Crystal, Theory, Remark, Result
Re diffusion in Ru (bulk), DFT (PBEsol), the same calculation in r2SCAN missed its lab check, "Ea (diffusion, incl. any defect formation) 5.60 eV"
Si diffusion along the Σ7 (321)[-111] symmetric tilt grain boundary in fcc Rh, r2SCAN meta-GGA, this method missed its lab check, sum of migration energy along [-111] and any defect formation energy 2.13 eV; sum of migration energy along [1-45] and any defect formation energy 2.27 eV
boundary diffusion of Cl along the Σ5 (001) TGB in face-centered cubic Ir, RPBE, the same calculation in r2SCAN missed its lab check, sum of migration energy along [310] and any defect formation energy 2.25 eV; sum of migration energy along [-130] and any defect formation energy 2.25 eV
diffusion of Zn in bulk bcc Mo, RPBE, the same calculation in r2SCAN missed its lab check, "Ea (diffusion, incl. any defect formation) 3.92 eV"
Cl diffusion along the Σ17 (410)[001] symmetric tilt grain boundary in fcc Cu, RPBE, the same calculation in r2SCAN missed its lab check, sum of migration energy along [1-40] and any defect formation energy 1.56 eV